Calculated properties

r²SCAN+rVV10 run on triclinic HgAl2Te3S in P1, #1 finished: density-of-states mass of conduction electrons = 0.30 mₑ, effective density of states in the conduction band at 300 K = 4.2e+18 per cm³, energy difference between the first and second conduction bands = 1.16 eV, hole eff. mass = 0.94 mₑ, hole density-of-states effective mass = 2.5 mₑ, effective valence band density of states (300 K) = 9.8e+19 per cm³
r²SCAN+rVV10 run on Ba6TeSe3Cl2 in C2/m finished: cell volume per atom = 36 Å3/atom
r²SCAN+rVV10 run on NiAs-type ScTe in P63/mmc finished: Sc 3d orbital occupancy per atom = 2.0, centre of gravity of the occupied Sc 3d states with respect to the Fermi energy = -2.63 eV, Te 5s orbital occupancy per atom = 1.7, centre of gravity of the occupied Te 5s states with respect to the Fermi energy = -12.78 eV, Te 5p orbital occupancy per atom = 4.6, centre of gravity of the occupied Te 5p states with respect to the Fermi energy = -4.47 eV
r²SCAN+rVV10 run on monoclinic ZrTe2 in C2/m, #12 finished: DOS(EF) = 0.28 per eV per atom
r²SCAN+rVV10 run on monoclinic (HBr)(HI) in Cm, #8 finished: calculated energy gap = 4.0 eV
r²SCAN+rVV10 run on monoclinic BaSeF in C2/m, #12 finished: bulk-to-shear modulus ratio = 2.02, longitudinal elastic wave velocity (vl) = 3.81 km s⁻¹, speed of sound (transverse waves) = 2.08 km s⁻¹, average acoustic velocity = 2.32 km s⁻¹, characteristic Debye temperature Θ = 239 K, minimum lattice thermal conductivity κ_min = 0.53 W/(m K)
r²SCAN run on Zr2Pt in I4/mcm finished: mean atoms-in-molecules (AIM) basin volume for Zr = 18.2 Å3, mean atoms-in-molecules (AIM) basin volume for Pt = 24.6 Å3
r²SCAN+rVV10 run on hexagonal antiperovskite Ba3SbN in P6_3/mmc, #194 finished: shortest Ba–N bond length = 2.67 Å, shortest Ba–Sb bond length = 3.77 Å